Computed values

## Ag3AlGa2O6 (C2/m)
HSE results
remark: doubtful: it includes the strain energy of another functional's geometry
ΔH_mix relative to AgAlO2 (R-3m) and AgGaO2 (R-3m): 4.367 meV atom⁻¹